Calculated properties

crystal; system; theory; remark; adsorption-induced vacuum level shift ΔE_vac (relative to the surface without adsorbate) [eV]
silanol-terminated SiO2 (α-cristobalite, (101) face) with 4.9 single ≡Si–OH sites per nm²; adsorbed product of the step O-SiH(NMe2)2* + O3 → O-SiH(NMe2)(NMeCH2-OOOH)* (earlier: SiH(NMe2)3 binds at O-H and loses NMe2 as HNMe2), at a coverage of 0.61/nm²; r2SCAN on r2SCAN+rVV10 geometries; the product may have lower forms; -0.54
clean (111) facet of bixbyite-structured In2O3; intact adsorbed aniline, at a coverage of 0.56/nm²; r2SCAN on r2SCAN+rVV10 geometries; -; -0.57
monoclinic HfO2 (-111) surface after fluorination (18.3 × 10¹⁴ F atoms/cm²); intact adsorbed HfI4, at a coverage of 0.76/nm²; r2SCAN on r2SCAN+rVV10 geometries; "the surface is metastable, as it has a lower form; at best metastable, as a reacted form is lower; a bond of the surface opens"; 0.31
Si0.5Ge0.5(100)-(2×1), with one Cl on each dimer atom; reacted MgCp2 (turned into C10H10ClMg (with Cl from the slab, on Cl and Si)), coverage 0.82 per nm²; r2SCAN on r2SCAN+rVV10 geometries; "one random arrangement of the alloy; other products may be lower"; -0.39
hydroxylated m-ZrO2(-111) at a bridging OH coverage of 4.5 nm⁻²; intact adsorbed HexSH, at a coverage of 0.75/nm²; r2SCAN on r2SCAN+rVV10 geometries; at best metastable, as a reacted form is lower; -0.31
AlN(0001), with three F for every four top Al atoms; intact adsorbed EtSH, coverage 1.00 per nm²; r2SCAN on r2SCAN+rVV10 geometries; "the slab has an unscreened polarization field; a bond of the surface opens"; -0.01